Relaxed structures from a DFT study of interstitial H in amorphous In-Si oxide (In:Si = 14:1)

They can include metastable forms and reference structures, such as a clean host or a free molecule. Learned potentials proposed many of the starting structures, and made any amorphous part.

A periodic cell (HIn56O92Si4, charge +1), relaxed in r2SCAN:
153
Lattice="12.5592 0 0 0 12.5592 0 0 0 12.5592" pbc="T T T"
O 4.862 1.022 0.182
O 6.293 4.437 0.185
In 11.354 6.45 0.326
O 7.634 1.951 0.384
In 8.506 4.183 0.367
In 9.018 0.214 0.518
O 7.496 9.236 0.457
O 10.188 8.197 0.642
In 5.311 8.888 0.571
O 6.132 6.961 0.975
O 3.287 8.384 1.023
In 8.268 7.334 1.167
In 1.443 3.932 1.345
O 12.313 2.425 1.514
O 9.616 5.69 1.472
O 9.476 10.889 1.502
O 0.093 11.457 1.526
O 6.91 12.18 1.503
O 2.455 1.892 1.578
O 3.195 5.424 1.629
In 1.919 9.839 1.628
In 11.247 9.845 1.583
In 4.754 12.026 1.776
O 0.213 5.939 1.867
In 5.475 5.23 1.989
O 2.718 11.681 2.161
In 7.605 10.256 2.35
In 0.905 0.634 2.434
O 8.901 3.375 2.374
O 0.275 8.613 2.358
In 7.286 1.884 2.52
O 5.449 9.951 2.506
O 9.318 0.874 2.578
O 5.482 3.247 2.834
In 10.778 2.448 2.94
Si 12.554 7.096 2.979
O 8.222 8.327 3.18
In 3.554 2.31 3.398
O 1.922 3.922 3.449
O 7.211 5.299 3.434
O 4.94 6.609 3.524
O 11.04 7.108 3.516
O 4.706 0.453 3.607
In 9.378 5.106 3.601
In 3.004 5.789 3.81
O 2.698 9.491 3.845
O 11.829 0.835 3.963
In 4.618 8.69 3.991
O 10.912 10.336 4.048
O 11.216 4.116 4.112
In 9.947 12.224 4.111
O 1.053 6.715 4.189
H 7.434 12.149 4.25
O 2.057 0.934 4.29
O 7.91 11.297 4.26
In 2.981 11.581 4.306
O 7.13 1.658 4.639
In 9.833 8.353 4.632
In 6.951 6.883 4.768
O 0.852 11.17 4.768
In 6.383 3.775 4.969
In 0.519 4.488 5.029
Si 12.083 10.391 5.215
O 4.442 2.745 5.31
O 9.028 6.51 5.277
O 3.5 7.437 5.372
O 6.206 8.721 5.35
O 8.529 3.929 5.457
In 1.739 8.412 5.481
In 5.456 0.759 5.674
O 12.304 8.863 5.708
In 0.538 0.684 5.803
O 2.602 4.897 5.831
O 4.44 11.355 5.777
O 9.761 0.585 5.92
O 0.936 2.733 6.151
O 5.984 5.564 6.245
O 9.176 9.458 6.229
In 7.218 10.309 6.215
In 8.477 2.076 6.498
O 11.668 11.24 6.564
In 9.763 5.14 6.807
O 12.027 5.166 6.846
In 3.028 3.016 6.893
In 3.964 6.101 6.897
O 6.899 12.255 6.921
O 6.594 2.841 7.221
O 2.342 9.637 7.307
O 1.766 12.259 7.416
O 4.201 1.144 7.481
O 10.188 3.137 7.564
O 1.705 7.239 7.602
In 3.749 11.601 7.725
In 10.46 0.118 7.83
O 12.22 1.113 7.935
In 12.312 3.238 7.895
O 10.191 6.988 7.98
In 0.51 10.543 8.024
In 12.305 6.794 8.236
O 4.137 7.75 8.215
In 9.736 9.096 8.235
O 4.211 4.455 8.252
In 6.48 4.762 8.273
O 7.261 9.782 8.293
Si 2.643 8.37 8.353
O 8.766 1.16 8.617
O 8.585 4.897 8.611
O 1.851 2.856 8.736
O 9.707 11.085 8.822
In 5.519 1.923 8.897
O 12.035 8.855 8.865
In 7.728 11.825 9.002
In 5.811 8.639 9.205
O 4.478 10.384 9.186
In 1.335 0.79 9.317
O 6.61 6.583 9.366
In 9.102 3.027 9.54
O 0.809 5.491 9.693
O 2.207 8.834 9.838
O 0.366 11.454 9.832
O 6.165 0.256 9.93
O 11.698 3.495 9.908
In 8.948 6.511 9.905
O 6.909 3.247 9.974
In 2.901 4.286 10.081
O 9.036 8.551 10.135
O 3.03 0.083 10.373
O 4.285 2.649 10.509
Si 12.129 4.927 10.589
O 10.986 6.106 10.616
In 0.298 9.004 10.878
In 3.25 10.611 10.866
O 3.846 5.856 11.136
O 5.319 8.295 11.149
O 0.781 1.226 11.428
In 5.958 6.258 11.425
O 8.205 11.595 11.36
O 9.682 3.252 11.522
In 5.945 2.654 11.816
O 8.142 6.098 11.794
In 9.204 9.747 11.79
O 11.33 10.099 11.897
In 12.484 11.881 11.908
In 6.238 12.105 11.854
In 2.911 1.606 11.961
In 11.639 2.444 11.977
O 2.186 3.61 11.967
O 10.78 0.565 12.127
O 0.635 7.345 12.075
O 1.575 10.321 12.096
O 12.259 4.557 12.187
O 4.696 10.839 12.433
In 2.597 6.717 12.555

A periodic cell (HIn56O92Si4, charge +1), relaxed in HSE06:
153
Lattice="12.5592 0 0 0 12.5592 0 0 0 12.5592" pbc="T T T"
O 4.876 1.008 0.166
O 6.302 4.441 0.19
In 8.518 4.207 0.342
In 11.355 6.449 0.318
O 7.62 1.951 0.432
O 7.557 9.257 0.463
In 9.004 0.189 0.604
O 10.193 8.216 0.607
In 5.329 8.895 0.56
O 6.148 6.972 0.974
O 3.289 8.408 0.975
In 8.28 7.352 1.153
In 1.458 3.92 1.337
O 12.318 2.446 1.525
O 9.609 5.72 1.458
O 0.116 11.45 1.516
O 6.919 12.118 1.472
O 2.455 1.883 1.574
O 3.179 5.434 1.618
In 1.92 9.848 1.597
In 11.243 9.849 1.554
O 9.546 10.973 1.807
In 4.776 12.027 1.767
O 0.2 5.953 1.851
In 5.487 5.244 1.991
O 2.745 11.66 2.144
O 8.93 3.426 2.347
O 0.276 8.626 2.319
In 0.89 0.648 2.412
In 7.608 10.239 2.372
O 5.457 9.924 2.49
O 9.278 0.952 2.624
In 7.309 1.989 2.55
O 5.465 3.271 2.842
In 10.788 2.458 2.951
Si 0.003 7.114 2.959
O 8.229 8.312 3.172
In 3.556 2.3 3.394
O 1.929 3.921 3.439
O 7.195 5.292 3.462
O 4.914 6.604 3.509
O 11.057 7.136 3.51
O 4.7 0.455 3.589
In 9.374 5.114 3.594
In 2.997 5.782 3.799
O 2.7 9.501 3.849
O 11.828 0.826 3.936
In 4.612 8.676 3.97
In 9.952 12.172 4.021
O 11.22 4.125 4.105
O 10.927 10.308 4.145
O 1.075 6.731 4.153
O 2.042 0.922 4.256
O 7.896 11.273 4.28
In 2.96 11.582 4.282
H 7.438 12.127 4.292
O 7.101 1.695 4.647
In 9.827 8.352 4.615
In 6.955 6.871 4.78
O 0.833 11.193 4.896
In 6.368 3.778 5.011
In 0.528 4.476 5.02
O 4.427 2.728 5.315
O 9.037 6.5 5.26
O 6.208 8.711 5.311
Si 12.08 10.36 5.306
O 3.51 7.442 5.372
O 8.533 3.931 5.455
In 1.763 8.416 5.472
In 5.442 0.756 5.662
O 12.347 8.824 5.731
In 0.554 0.699 5.791
O 2.612 4.902 5.817
O 4.386 11.398 5.768
O 9.748 0.541 5.862
O 0.961 2.736 6.149
In 7.226 10.27 6.212
O 5.973 5.566 6.252
O 9.144 9.371 6.253
In 8.504 2.072 6.459
O 11.626 11.111 6.685
In 9.771 5.139 6.8
O 12.042 5.145 6.827
In 3.037 3.028 6.906
In 3.95 6.109 6.898
O 6.873 12.224 6.88
O 6.615 2.852 7.233
O 2.334 9.635 7.302
O 4.228 1.153 7.502
O 10.184 3.147 7.548
O 1.772 12.275 7.466
O 1.727 7.234 7.614
In 3.746 11.618 7.717
In 10.448 0.086 7.775
O 12.201 1.106 7.86
In 12.303 3.231 7.881
O 10.241 6.965 7.981
In 0.551 10.548 8.076
O 4.196 4.466 8.249
In 12.336 6.781 8.209
O 4.133 7.758 8.217
In 9.829 9.091 8.214
In 6.48 4.759 8.275
O 7.176 9.806 8.285
Si 2.643 8.383 8.354
O 8.772 1.157 8.562
O 8.583 4.902 8.6
O 1.844 2.862 8.74
O 9.652 11.079 8.786
In 5.546 1.915 8.91
O 12.052 8.848 8.891
In 7.699 11.829 8.921
In 5.786 8.639 9.205
O 4.428 10.395 9.185
In 1.307 0.813 9.324
O 6.588 6.563 9.365
In 9.093 3.017 9.511
O 0.75 5.498 9.682
O 2.192 8.864 9.826
O 0.3 11.517 9.83
O 6.21 0.247 9.941
O 11.668 3.489 9.887
In 8.943 6.5 9.893
O 6.921 3.23 9.98
In 2.928 4.268 10.095
O 9.038 8.536 10.066
O 2.984 0.106 10.411
O 4.316 2.648 10.515
Si 12.09 4.914 10.582
O 10.935 6.075 10.673
In 0.298 8.997 10.895
In 3.246 10.648 10.875
O 3.842 5.861 11.14
O 5.381 8.293 11.154
O 0.745 1.246 11.427
In 5.96 6.257 11.425
O 8.261 11.591 11.438
O 9.658 3.232 11.502
In 9.203 9.718 11.705
In 5.962 2.648 11.834
O 8.132 6.107 11.778
O 11.306 10.122 11.891
In 12.464 11.901 11.905
In 6.28 12.089 11.86
In 2.918 1.606 11.964
In 11.612 2.444 11.993
O 2.214 3.599 11.97
O 0.638 7.34 12.065
O 1.558 10.331 12.071
O 12.26 4.533 12.172
O 10.779 0.572 12.255
O 4.719 10.836 12.41
In 2.597 6.722 12.557

A periodic cell (HIn56O92Si4, charge +1), relaxed in r2SCAN:
153
Lattice="12.5592 0 0 0 12.5592 0 0 0 12.5592" pbc="T T T"
O 4.843 1.07 0.245
O 6.313 4.452 0.181
O 7.624 1.906 0.327
In 11.344 6.454 0.321
In 8.506 4.185 0.372
In 9.049 0.204 0.521
O 7.487 9.237 0.539
In 5.33 8.908 0.559
O 10.179 8.193 0.681
O 6.109 6.959 0.948
O 3.303 8.392 0.891
In 8.246 7.32 1.194
In 1.406 3.958 1.335
O 9.457 10.864 1.433
O 12.256 2.401 1.536
O 9.618 5.683 1.464
O 0.071 11.487 1.511
O 2.4 1.909 1.582
O 3.177 5.445 1.619
In 1.935 9.798 1.584
In 11.249 9.867 1.61
O 6.874 12.215 1.56
In 4.761 12.008 1.841
O 0.185 5.914 1.868
In 5.432 5.246 1.96
O 2.71 11.688 2.076
O 0.253 8.589 2.314
In 0.81 0.67 2.414
O 8.881 3.374 2.375
In 7.593 10.263 2.442
In 7.285 1.839 2.475
O 5.414 9.949 2.533
O 9.308 0.854 2.562
O 5.447 3.231 2.767
In 10.729 2.426 2.983
Si 12.536 7.087 2.966
O 8.2 8.242 3.198
In 3.507 2.326 3.377
O 1.908 3.943 3.439
O 7.22 5.325 3.399
O 4.934 6.621 3.53
O 11.025 7.097 3.514
In 9.408 5.145 3.592
O 2.62 9.42 3.702
O 4.604 0.385 3.761
In 2.993 5.818 3.806
O 10.909 10.331 4.03
O 11.706 0.81 4.067
O 11.211 4.108 4.122
In 4.598 8.741 4.075
O 1.97 0.938 4.237
O 1.03 6.718 4.184
In 2.842 11.561 4.186
In 9.761 12.183 4.168
O 7.995 11.094 4.29
O 7.172 1.849 4.592
In 9.83 8.38 4.625
In 6.971 6.927 4.735
O 0.838 11.136 4.781
In 6.41 3.886 4.856
In 0.516 4.491 5.028
Si 12.044 10.394 5.22
O 4.422 2.871 5.251
O 9.042 6.538 5.291
O 3.464 7.457 5.368
In 1.716 8.456 5.438
O 6.227 8.721 5.412
O 8.562 4.013 5.471
In 5.533 1.047 5.627
O 4.091 10.709 5.635
H 4.998 11.077 5.582
O 12.28 8.871 5.729
In 0.532 0.675 5.818
O 2.58 4.924 5.829
O 9.465 0.414 6.046
O 0.944 2.733 6.149
O 5.991 5.561 6.228
In 7.393 10.314 6.162
O 9.311 9.424 6.319
In 8.538 2.183 6.47
O 11.674 11.281 6.561
O 6.091 11.92 6.692
In 9.791 5.179 6.822
In 3.02 3.058 6.883
O 12.029 5.145 6.861
In 3.958 6.123 6.892
O 6.594 2.739 7.193
O 2.277 9.563 7.306
O 4.172 1.206 7.425
O 1.871 12.24 7.389
O 10.197 3.084 7.57
In 3.935 11.624 7.64
O 1.782 7.14 7.676
In 10.462 0.138 7.854
O 12.256 1.089 7.917
In 12.332 3.223 7.91
O 10.24 6.955 8.05
In 0.551 10.56 8.004
O 4.224 4.459 8.235
In 6.48 4.748 8.24
In 12.364 6.769 8.248
O 4.186 7.778 8.192
In 9.864 9.094 8.307
O 7.331 9.906 8.295
Si 2.669 8.346 8.367
O 8.589 4.864 8.598
O 8.728 1.101 8.666
O 1.856 2.858 8.74
In 5.523 1.877 8.904
O 12.084 8.844 8.865
O 9.851 11.085 8.927
O 4.452 10.364 9.142
In 5.867 8.687 9.151
In 1.415 0.771 9.297
O 6.651 6.599 9.317
In 7.883 11.75 9.272
In 9.08 2.999 9.554
O 0.796 5.46 9.721
O 0.431 11.459 9.814
O 6.178 0.197 9.917
O 6.889 3.241 9.949
O 11.667 3.484 9.904
In 8.948 6.508 9.897
O 2.251 8.803 9.864
In 2.917 4.278 10.075
O 9.036 8.562 10.161
O 3.071 0.097 10.42
O 4.285 2.627 10.496
Si 12.112 4.901 10.611
O 10.967 6.074 10.675
In 0.333 8.989 10.883
In 3.276 10.61 10.855
O 3.886 5.858 11.095
O 5.421 8.345 11.112
O 0.784 1.229 11.42
In 5.985 6.297 11.389
O 8.172 11.555 11.427
O 9.67 3.238 11.529
In 5.919 2.69 11.82
O 8.146 6.106 11.788
In 9.213 9.703 11.874
O 11.354 10.072 11.9
In 12.491 11.868 11.878
In 6.212 12.189 11.91
O 10.767 0.538 12.047
In 2.897 1.608 11.993
In 11.625 2.418 11.974
O 2.226 3.634 11.98
O 0.64 7.313 12.065
O 1.58 10.33 12.081
O 12.265 4.511 12.203
O 4.709 10.862 12.439
In 2.613 6.697 12.504

A periodic cell (HIn56O92Si4, charge +1), relaxed in HSE06:
153
Lattice="12.5592 0 0 0 12.5592 0 0 0 12.5592" pbc="T T T"
O 4.848 1.065 0.237
O 6.329 4.438 0.194
O 7.614 1.872 0.342
In 11.344 6.452 0.324
In 8.514 4.204 0.364
In 9.049 0.186 0.549
In 5.344 8.908 0.548
O 7.503 9.228 0.546
O 10.187 8.191 0.67
O 6.11 6.953 0.947
O 3.312 8.402 0.86
In 8.248 7.325 1.197
In 1.417 3.946 1.327
O 12.253 2.402 1.54
O 9.599 5.694 1.475
O 9.469 10.855 1.454
O 0.083 11.497 1.499
O 2.394 1.902 1.584
O 3.16 5.448 1.611
In 1.951 9.798 1.562
In 11.263 9.873 1.585
O 6.876 12.188 1.563
In 4.774 11.995 1.836
O 0.17 5.933 1.861
In 5.431 5.245 1.961
O 2.733 11.668 2.064
O 0.265 8.607 2.288
In 0.796 0.678 2.409
O 8.892 3.376 2.36
In 7.297 1.868 2.478
O 5.425 9.929 2.522
In 7.6 10.253 2.45
O 9.301 0.859 2.585
O 5.432 3.242 2.772
In 10.733 2.423 2.982
Si 12.54 7.11 2.956
O 8.201 8.233 3.198
In 3.505 2.32 3.372
O 1.903 3.944 3.429
O 7.204 5.315 3.426
O 4.907 6.603 3.523
O 11.038 7.142 3.512
In 9.393 5.129 3.597
O 4.595 0.388 3.74
O 2.637 9.425 3.689
In 2.977 5.812 3.8
In 4.6 8.715 4.049
O 11.713 0.816 4.063
O 11.209 4.107 4.107
O 10.913 10.343 4.061
O 1.964 0.929 4.218
O 1.042 6.736 4.159
In 2.838 11.561 4.165
In 9.764 12.182 4.177
O 8.03 11.054 4.302
O 7.153 1.867 4.588
In 9.82 8.387 4.619
In 6.981 6.915 4.75
O 0.845 11.147 4.812
In 6.395 3.885 4.874
In 0.514 4.473 5.022
Si 12.053 10.395 5.239
O 4.413 2.851 5.254
O 9.053 6.53 5.279
O 3.459 7.463 5.364
In 1.731 8.481 5.409
O 6.222 8.708 5.382
O 8.561 4.019 5.48
In 5.525 1.036 5.602
O 4.051 10.744 5.644
H 4.969 11.085 5.609
O 12.306 8.87 5.721
In 0.546 0.684 5.813
O 2.587 4.923 5.815
O 9.487 0.457 6.033
O 0.959 2.736 6.155
O 5.978 5.559 6.232
In 7.379 10.289 6.166
O 9.277 9.365 6.341
In 8.541 2.201 6.477
O 11.676 11.253 6.589
O 6.074 11.903 6.629
O 12.033 5.13 6.848
In 9.789 5.185 6.831
In 3.029 3.067 6.891
In 3.939 6.134 6.891
O 6.609 2.752 7.209
O 2.245 9.548 7.297
O 4.2 1.211 7.435
O 1.871 12.252 7.413
O 10.184 3.109 7.583
In 3.926 11.644 7.634
O 1.803 7.119 7.706
In 10.46 0.138 7.839
O 12.245 1.099 7.886
In 12.325 3.225 7.911
In 0.561 10.567 8.021
O 10.273 6.939 8.064
O 4.214 4.473 8.231
In 6.475 4.758 8.244
In 12.386 6.758 8.232
O 4.184 7.798 8.181
In 9.91 9.082 8.305
O 7.276 9.939 8.303
Si 2.665 8.354 8.365
O 8.579 4.882 8.603
O 8.75 1.098 8.678
O 1.857 2.863 8.743
In 5.548 1.872 8.911
O 12.102 8.837 8.873
O 9.837 11.078 8.882
O 4.419 10.386 9.136
In 5.843 8.702 9.155
In 1.397 0.786 9.303
O 6.634 6.596 9.323
In 7.902 11.745 9.293
In 9.069 3.007 9.553
O 0.744 5.462 9.713
O 0.393 11.498 9.801
O 6.212 0.208 9.936
O 11.653 3.475 9.905
In 8.94 6.513 9.904
O 2.249 8.828 9.855
O 6.894 3.239 9.953
In 2.943 4.257 10.087
O 9.056 8.564 10.144
O 3.038 0.111 10.441
O 4.31 2.623 10.497
Si 12.083 4.89 10.617
O 10.924 6.043 10.727
In 0.344 8.978 10.889
In 3.276 10.637 10.858
O 3.887 5.847 11.109
O 5.445 8.343 11.111
O 0.767 1.232 11.423
In 5.985 6.302 11.391
O 8.185 11.537 11.441
O 9.654 3.229 11.531
In 5.932 2.686 11.826
O 8.133 6.113 11.785
In 9.219 9.684 11.871
O 11.36 10.069 11.892
In 12.483 11.872 11.868
In 6.232 12.194 11.924
In 2.899 1.603 11.997
In 11.613 2.412 11.978
O 2.243 3.616 11.98
O 10.765 0.539 12.095
O 0.649 7.303 12.053
O 1.578 10.335 12.065
O 12.27 4.492 12.202
O 4.73 10.861 12.421
In 2.617 6.699 12.506

A periodic cell (HIn56O92Si4, charge -1), relaxed in r2SCAN:
153
Lattice="12.5592 0 0 0 12.5592 0 0 0 12.5592" pbc="T T T"
O 4.825 1.045 0.219
O 6.251 4.442 0.193
In 11.297 6.463 0.329
O 7.598 1.936 0.357
In 8.463 4.17 0.416
In 9.011 0.213 0.51
O 3.287 8.498 0.511
O 7.466 9.25 0.54
In 5.329 8.904 0.552
O 10.132 8.198 0.679
O 6.092 6.952 0.95
In 8.214 7.321 1.204
In 1.379 4.027 1.329
O 9.421 10.876 1.421
O 12.243 2.43 1.537
O 3.132 5.602 1.484
O 9.575 5.679 1.489
O 0.005 11.523 1.459
O 6.861 12.225 1.542
O 2.381 1.877 1.6
In 1.92 9.668 1.571
In 11.218 9.886 1.591
In 4.729 12.005 1.798
O 0.085 5.919 1.912
In 5.404 5.265 1.992
O 2.705 11.536 2.15
O 0.138 8.565 2.318
In 0.781 0.651 2.38
O 8.858 3.362 2.419
In 7.567 10.288 2.444
In 7.269 1.81 2.508
O 5.401 9.971 2.518
O 9.298 0.849 2.563
O 5.421 3.25 2.773
In 10.723 2.423 3.006
Si 12.414 7.084 3.022
O 8.113 8.25 3.185
O 2.67 8.613 3.289
In 3.463 2.44 3.382
O 1.986 4.112 3.395
O 7.192 5.3 3.418
In 2.864 6.301 3.521
O 4.958 6.672 3.536
In 9.377 5.139 3.628
O 10.897 7.103 3.552
O 4.562 0.46 3.687
O 11.75 0.73 3.938
O 10.885 10.248 3.976
O 11.205 4.106 4.142
In 4.638 8.83 4.151
In 2.881 11.737 4.219
In 9.786 12.162 4.158
O 1.892 0.984 4.263
O 0.868 6.706 4.262
O 8.023 11.098 4.299
O 0.94 10.756 4.408
O 7.115 1.787 4.624
In 9.678 8.398 4.629
In 6.877 6.876 4.781
In 6.359 3.844 4.869
In 0.554 4.561 5.039
Si 12.105 10.327 5.072
O 4.39 2.841 5.265
O 8.959 6.534 5.328
O 3.408 7.4 5.411
In 1.875 8.742 5.355
O 3.551 10.263 5.405
O 8.499 3.998 5.495
O 6.268 8.718 5.467
In 5.444 1.001 5.659
In 0.402 0.715 5.805
O 9.824 0.739 5.884
O 12.384 8.934 5.867
O 2.446 4.812 6.005
O 0.816 2.719 6.134
In 7.329 10.402 6.218
O 5.926 5.496 6.252
O 9.318 9.474 6.319
O 11.791 11.409 6.289
In 8.512 2.176 6.508
O 5.638 11.698 6.466
In 9.749 5.168 6.841
In 2.953 2.982 6.898
O 11.983 5.142 6.884
In 3.837 6.044 6.898
O 6.543 2.62 7.206
H 8.05 11.949 7.163
O 1.788 12.131 7.249
O 4.038 1.147 7.435
In 3.79 11.294 7.393
O 2.226 9.48 7.516
O 10.172 3.129 7.584
In 10.421 0.101 7.773
In 12.283 3.194 7.924
O 1.807 7.002 7.853
In 0.409 10.482 7.917
O 12.23 1.039 7.981
O 10.184 6.927 8.072
In 12.345 6.741 8.233
O 4.181 7.706 8.218
O 4.208 4.379 8.259
In 6.411 4.689 8.268
In 9.758 9.048 8.307
O 7.34 9.785 8.341
Si 2.66 8.225 8.502
O 8.525 4.826 8.612
O 8.818 1.131 8.71
O 1.793 2.79 8.756
In 5.402 1.797 8.9
O 12.05 8.782 8.871
O 9.98 11.039 8.914
In 5.831 8.643 9.15
O 4.396 10.328 9.126
In 1.44 0.667 9.242
In 7.922 11.734 9.161
O 6.632 6.542 9.336
In 9.075 3.003 9.594
O 0.766 5.418 9.769
O 0.508 11.319 9.78
O 6.206 0.164 9.86
O 6.838 3.179 9.948
O 11.614 3.468 9.929
In 8.898 6.473 9.907
O 2.3 8.617 10.039
In 2.863 4.221 10.054
O 9.042 8.518 10.197
O 3.031 0.054 10.477
O 4.231 2.582 10.512
Si 12.067 4.881 10.635
O 10.915 6.043 10.694
In 0.298 9.015 10.861
In 3.24 10.543 10.867
O 3.88 5.81 10.994
O 5.475 8.31 11.118
O 0.74 1.206 11.381
In 5.964 6.261 11.396
O 8.17 11.56 11.372
O 9.647 3.244 11.577
In 5.887 2.678 11.817
O 8.121 6.071 11.81
In 12.456 11.861 11.841
In 6.196 12.163 11.838
In 9.176 9.708 11.866
O 11.305 10.078 11.882
O 10.727 0.539 12.034
In 2.847 1.581 11.995
In 11.607 2.406 11.988
O 2.201 3.611 11.997
O 0.564 7.338 12.071
O 1.516 10.35 12.101
O 12.242 4.511 12.229
In 2.582 6.762 12.274
O 4.712 10.862 12.415

A periodic cell (HIn56O92Si4, charge -1), relaxed in HSE06:
153
Lattice="12.5592 0 0 0 12.5592 0 0 0 12.5592" pbc="T T T"
O 4.833 1.032 0.212
O 6.263 4.431 0.202
In 11.296 6.465 0.32
O 7.596 1.921 0.377
In 8.469 4.185 0.408
In 9.007 0.199 0.531
O 3.298 8.484 0.508
In 5.34 8.899 0.542
O 7.478 9.243 0.538
O 10.141 8.199 0.666
O 6.099 6.946 0.952
In 8.221 7.332 1.2
In 1.385 4.012 1.331
O 9.431 10.869 1.432
O 12.233 2.435 1.546
O 3.113 5.603 1.488
O 9.557 5.691 1.493
O 0.011 11.542 1.456
O 6.866 12.203 1.534
O 2.369 1.862 1.608
In 1.943 9.656 1.555
In 11.23 9.896 1.575
In 4.748 11.992 1.791
O 0.068 5.935 1.891
In 5.422 5.266 2.003
O 2.741 11.499 2.131
O 0.147 8.575 2.296
In 0.75 0.669 2.39
O 8.868 3.371 2.409
In 7.574 10.277 2.446
In 7.282 1.838 2.512
O 5.414 9.954 2.506
O 9.29 0.855 2.583
O 5.409 3.26 2.772
In 10.72 2.429 3.01
Si 12.413 7.096 3.006
O 8.125 8.248 3.176
O 2.678 8.609 3.281
In 3.464 2.436 3.377
O 1.984 4.1 3.39
O 7.181 5.288 3.448
In 2.861 6.32 3.502
O 4.95 6.666 3.534
O 10.906 7.135 3.549
In 9.369 5.135 3.63
O 4.547 0.458 3.672
O 11.736 0.75 3.959
O 10.883 10.266 4.001
O 11.204 4.112 4.129
In 4.641 8.824 4.141
O 0.872 6.692 4.23
In 2.879 11.728 4.183
In 9.776 12.165 4.171
O 1.88 0.962 4.253
O 8.036 11.071 4.304
O 0.942 10.762 4.402
O 7.093 1.801 4.617
In 9.671 8.402 4.623
In 6.877 6.865 4.796
In 6.352 3.841 4.89
In 0.562 4.552 5.035
Si 12.116 10.333 5.076
O 4.383 2.831 5.26
O 8.966 6.526 5.315
In 1.886 8.76 5.336
O 3.393 7.396 5.403
O 6.271 8.71 5.441
O 3.547 10.268 5.379
O 8.502 3.998 5.503
In 5.434 0.999 5.644
In 0.419 0.718 5.812
O 12.406 8.936 5.85
O 9.78 0.712 5.908
O 2.44 4.803 6.026
O 0.824 2.717 6.143
In 7.321 10.391 6.226
O 5.917 5.493 6.257
O 9.291 9.427 6.333
O 11.823 11.408 6.305
O 5.619 11.695 6.431
In 8.518 2.188 6.518
In 9.75 5.172 6.846
In 2.966 2.989 6.914
O 11.982 5.137 6.873
In 3.819 6.053 6.898
O 6.561 2.634 7.218
H 8.012 11.951 7.174
O 1.808 12.147 7.275
O 4.069 1.173 7.44
In 3.792 11.295 7.377
O 2.224 9.486 7.49
O 10.169 3.14 7.587
In 10.427 0.115 7.786
In 12.282 3.203 7.924
O 1.812 7.015 7.866
In 0.433 10.495 7.928
O 12.23 1.051 7.968
O 10.207 6.917 8.085
In 12.358 6.737 8.22
O 4.177 7.719 8.21
O 4.207 4.397 8.266
In 6.409 4.694 8.272
In 9.792 9.042 8.305
O 7.298 9.793 8.349
Si 2.661 8.247 8.492
O 8.523 4.836 8.616
O 8.836 1.133 8.727
O 1.797 2.797 8.766
In 5.427 1.794 8.907
O 12.068 8.789 8.866
O 9.963 11.039 8.88
O 4.367 10.335 9.115
In 5.812 8.646 9.158
In 7.922 11.729 9.157
In 1.426 0.684 9.255
O 6.62 6.531 9.345
In 9.065 3.01 9.594
O 0.708 5.421 9.743
O 0.478 11.354 9.774
O 6.224 0.168 9.874
O 11.595 3.458 9.925
In 8.885 6.479 9.911
O 6.841 3.176 9.954
O 2.294 8.659 10.018
In 2.895 4.198 10.072
O 9.061 8.52 10.183
O 2.999 0.065 10.498
O 4.254 2.573 10.52
Si 12.037 4.871 10.633
O 10.872 6.013 10.739
In 0.304 9.014 10.862
In 3.236 10.568 10.863
O 3.873 5.801 11.014
O 5.492 8.298 11.119
O 0.727 1.21 11.392
In 5.963 6.258 11.402
O 8.179 11.548 11.377
O 9.633 3.237 11.577
In 5.901 2.67 11.827
O 8.109 6.074 11.805
In 12.454 11.867 11.845
In 6.211 12.152 11.842
In 9.182 9.701 11.86
O 11.312 10.082 11.879
In 2.852 1.576 12.008
In 11.596 2.403 11.992
O 2.222 3.597 12.009
O 0.571 7.326 12.042
O 10.728 0.541 12.079
O 1.515 10.346 12.093
O 12.25 4.491 12.217
In 2.579 6.753 12.289
O 4.726 10.852 12.394
